DFT results

Calculations on As₁₂Be₈P₃SbSn₈(100) surface in C2, no. 5 with DFT-r2SCAN (remark: may be polar) yield a surface energy σ of 0.92 J/m².
With DFT-r2SCAN, we obtain for the (10-1) surface of Ti7GeNb8Sb8O48 in P1 a surface energy σ of 0.94 J/m².
With DFT-r2SCAN, we obtain for Ge₃Ni₂Zr₃(130) surface in Cmcm, no. 63 (non-spin-polarized) a surface energy σ of 1.70 J/m².
Calculations on LiS₃SrY(101) surface in Pnma, no. 62 with DFT-r2SCAN yield a surface energy σ of 0.50 J/m².